Computed values

## HfZrO₄, film with its surfaces parallel to the (010) planes, film thickness ~10 Å, plane indexed on the ordered lattice, Se replacing the outermost O atoms
HSE06@PBE results
calculated smallest direct gap: 3.445 eV

## SnSi₆C₇ (R3m), B atom occupying a C lattice site (site 4 of 7), x_B = 4.76%
DFT-PBE results
unit-cell edge length a: 3.172 Å
cell length c: 54.95 Å
mean dopant–neighbour distance over the 4 closest atoms: 1.967 Å
per-atom volume change ΔV/V_0: 1.012 %

## ε-Ti₂N (P4₂/mnm), (1 0 0) facet, 12.4 Å thick film
DFT-PBE results
E_vac − E_F: 3.29 eV

## TaAsO₅ (P4/nmm), neutral native Ta interstitial, vs. pure elements, 28 atoms/cell
MACE-MPA-0 (machine-learned potential) results
formation energy E_f: -1.02 eV

## Nb2Ti2CN3 (I4/mmm)
DFT-PBE results
remark: doubtful: it includes the strain energy of another functional's geometry
NbTiN₂–NbTiC₂ mixing energy (P4/mmm endmembers as reference): -10.82 meV per atom

## Y2InGa9N12 (P1)
DFT-PBE results
remark: doubtful
hole eff. mass (directional harmonic avg.): 4.066 mₑ

## GeC (P-6m2), 2D sheet, 1L
rSCAN results
EA: 2.76 eV

## ZrTiO₄ (C2/m)
DFT (r2SCAN) results
unit-cell edge length a: 12.74 Å
length of lattice vector b: 3.871 Å
cell length c: 6.794 Å
crystal density: 4.211 g cm⁻³
⟨d_NN⟩: 1.912 Å
conventional unit cell angle β: 107.1 degrees
experiment: ZrTiO4 (orthorhombic, Pbcn): density = 5.15 g/cm³ (theoretical density from unit cell)